Within r2SCAN+rVV10, the (211) surface plane of GeS2 (No. 199) is found to have a specific surface energy of 0.32 J/m^2. The (100) surface plane of SnTiBa2O6 (No. 225) was studied in r2SCAN meta-GGA, where its specific surface energy equals 1.16 J/m^2. Within r2SCAN meta-GGA, the (31-1) surface plane of Ga6Y17GdO36 (No. 8) (remark: may be polar) is found to have a specific surface energy of 1.36 J/m^2. The (111) surface plane of Ag3Ge5As4P2 (No. 121) was studied in r2SCAN meta-GGA (remark: may be polar), where its specific surface energy equals 0.81 J/m^2. The (111) surface plane of Al7Ga8ZnCu15PbTe32 (No. 81) was studied in r2SCAN meta-GGA (remark: may be polar), where its specific surface energy equals 0.44 J/m^2. The (10-1) surface plane of WTiNaRb4O3F9 (No. 6) was studied in r2SCAN meta-GGA, where its specific surface energy equals 0.25 J/m^2. Within r2SCAN meta-GGA, the (110) surface plane of Y2O5C (No. 15) is found to have a specific surface energy of 1.15 J/m^2. The (10-12) surface plane of Al4Ti8CN3 (No. 164) was studied in r2SCAN meta-GGA, where its specific surface energy equals 2.09 J/m^2. The (102) surface plane of Al2GeSe (No. 122) was studied in r2SCAN+rVV10, where its specific surface energy equals 0.90 J/m^2. Within r2SCAN+D4, the (0001) surface of Hg(NO3)2 (P-3) is found to have a specific surface energy of 0.11 J/m^2. The (110) surface plane of ZnCs4Se3 (No. 198) was studied in r2SCAN+rVV10, where its specific surface energy equals 0.30 J/m^2. The (010) surface plane of In3SbSe3 (No. 6) was studied in r2SCAN+rVV10, where its specific surface energy equals 0.43 J/m^2. Within r2SCAN meta-GGA, the (101) surface plane of Hf3N4 (No. 62) is found to have a specific surface energy of 1.86 J/m^2. Within r2SCAN meta-GGA, the (010) surface plane of calcio-olivine (Ca2SiO4) is found to have a specific surface energy of 1.20 J/m^2. The (01-12) surface of Sc6Hf21C25 (R-3m) was studied in DFT (PBEsol), where its specific surface energy equals 1.92 J/m^2. The (001) surface plane of ThCr2Si2-type Co2SrSi2 (no spin) was studied in r2SCAN meta-GGA, where its specific surface energy equals 1.16 J/m^2. The (010) surface plane of Li2Te2O5 (No. 60) was studied in r2SCAN meta-GGA, where its specific surface energy equals 0.24 J/m^2. The (001) surface of MoAlSi (C2) was studied in r2SCAN meta-GGA, where its specific surface energy equals 2.15 J/m^2. The (011) surface plane of ZnNi2Li3As3 (No. 38) (no spin) was studied in r2SCAN+rVV10, where its specific surface energy equals 1.02 J/m^2. Within r2SCAN+rVV10, the (101) surface plane of RhGeRuTe3 (No. 4) is found to have a specific surface energy of 0.94 J/m^2. Within r2SCAN meta-GGA, the (100) surface plane of TiGaKO4 (No. 82) (remark: may be polar) is found to have a specific surface energy of 1.97 J/m^2. Within r2SCAN meta-GGA, the (10-10) surface plane of Al2GaN3 (No. 169) is found to have a specific surface energy of 2.32 J/m^2. Within r2SCAN meta-GGA, the (110) surface of Mo3Ni20B6 (Fm-3m) (no spin) is found to have a specific surface energy of 2.68 J/m^2. The (01-13) surface of La3O4 (P-3m1) was studied in r2SCAN meta-GGA, where its specific surface energy equals 0.68 J/m^2. The (11-20) surface of W2TeSe3 (R3m) was studied in r2SCAN+rVV10, where its specific surface energy equals 1.16 J/m^2. The (0001) surface of YPt2B (P6222) was studied in r2SCAN meta-GGA, where its specific surface energy equals 1.83 J/m^2. Within r2SCAN meta-GGA, the (001) surface plane of Ti8ON4 (No. 115) is found to have a specific surface energy of 1.77 J/m^2. The (010) surface of WO3 (Pbcm) was studied in r2SCAN meta-GGA, where its specific surface energy equals 1.13 J/m^2. The (310) surface plane of BiK3O3 (No. 217) was studied in r2SCAN meta-GGA, where its specific surface energy equals 0.26 J/m^2. Within r2SCAN meta-GGA, the (01-15) surface plane of Ti2AlLiO6 (No. 146) is found to have a specific surface energy of 1.37 J/m^2. The (101) surface plane of NbTe2I2 (No. 12) was studied in r2SCAN+rVV10 (remark: perhaps lowered by a distortion), where its specific surface energy equals 0.21 J/m^2. Within r2SCAN meta-GGA, the (150) surface plane of AuTi2N (No. 63) is found to have a specific surface energy of 1.76 J/m^2.